DFT results

Task: estimate the GGA-PBEsol result for copper aluminate in Fd-3m.
Answer: net spin moment 0.14 μ_B/atom

Q: What does SevenNet-l3i5 (machine-learned potential) give for the C(N) defect (site 5 of 8) in Cr2N4NbTi in P1 (substitution level 1/16)?
A: The substitution energy E_sub is 0.80 eV.